Crystal, Space group, System, Theory, Result
triclinic CrTa2Te6, P-1, -, r2SCAN+rVV10, mean atomic volume 27.9 Å³ per atom
monoclinic AgMnTe3, C2/c, -, r2SCAN+rVV10, volume magnetization μ0M 0.33 T; P(EF) 64 %
orthorhombic CsCuNpSe3, Cmcm, -, r2SCAN+rVV10, number of 5p electrons per cesium atom in filled states 6.0; normalized first moment of the occupied Cs 5p projected density of states about the VBM -8.21 eV; number of 3d electrons per copper atom in filled states 9.7; normalized first moment of the occupied Cu 3d projected density of states about the VBM -1.76 eV; number of 6d electrons per neptunium atom in filled states 2.4; number of 5f electrons per neptunium atom in filled states 4.0
rhombohedral MgWF6, R-3, -, r2SCAN+U, net magnetic moment μ 0.25 μ_B/atom
orthorhombic HoPd2Si, Pnma, -, r2SCAN, mean atomic volume 17.3 Å³ per atom
Sr2Ag4Ga3Sn, P-4m2, 119Sn Mössbauer spectrum, r2SCAN, Sn Mössbauer isomer shift with respect to CaSnO3 or SnO2 2.05 mm/s; quadrupole splitting ΔEQ of Sn 1.13 mm/s; electric field gradient Vzz at Sn -13.6 ×10²¹ V/m²; EFG asymmetry parameter η at the Sn site 0.00
Ba2PbPuS5, Cmc21, -, r2SCAN+rVV10, mean Bader basin volume V_Bader of Ba 26.9 Å³; mean Bader basin volume V_Bader of Pb 25.4 Å³; mean Bader basin volume V_Bader of Pu 19.9 Å³; mean Bader basin volume V_Bader of S 30.3 Å³
orthorhombic NbRuAs, Pnma, -, r2SCAN, ΔHf -0.56 eV per atom
K4PtP2S8, P-1, -, r2SCAN+rVV10, energy above hull (E_hull) 0.0 meV atom⁻¹; atomization energy per atom 3.76 eV per atom; ρ 2.92 g/cm³; formation energy per atom including spin-orbit coupling -0.986 eV per atom
Na2UTe2O10, C2/m, -, r2SCAN, electric field gradient Vzz at Te -21.6 ×10²¹ V/m²; EFG asymmetry parameter η at the Te site 0.93
hexagonal DyAuGe, P6_3mc, -, r2SCAN, stiffness coefficient c11 189 GPa; stiffness coefficient c12 98.5 GPa; stiffness coefficient c13 66.7 GPa; stiffness coefficient c33 127 GPa; stiffness coefficient c44 61.4 GPa
orthorhombic Sc2HfCuAu2Zn3, Amm2, -, r2SCAN, interband ε2 at 0.5 eV 49; interband ε2 at 0.75 eV 41; interband ε2 at 1 eV 29; interband ε2 at 1.25 eV 25; interband ε2 at 1.5 eV 26; interband ε2 at 2 eV 22
tetragonal LaAuIn2, I4/mmm, -, r2SCAN, number of 5s electrons per indium atom in filled states 1.2; DOS-weighted average of E − EF over occupied In 5s states -5.09 eV; number of 5p electrons per indium atom in filled states 1.9; DOS-weighted average of E − EF over occupied In 5p states -2.42 eV
hexagonal Mg2Co3P, P6_3/mmc, -, r2SCAN, number of 3d electrons per cobalt atom in filled states 7.9; DOS-weighted average of E − EF over occupied Co 3d states -2.56 eV; number of 3p electrons per phosphorus atom in filled states 4.2; DOS-weighted average of E − EF over occupied P 3p states -5.03 eV
monoclinic K2Cd2IrO6, C2/m, -, r2SCAN, NN Ir–O separation 1.94 Å; NN Cd–O separation 2.29 Å; NN K–O separation 2.66 Å
Ba4Co2S4I5, I4/m, -, r2SCAN+rVV10, computed E_gap 0.40 eV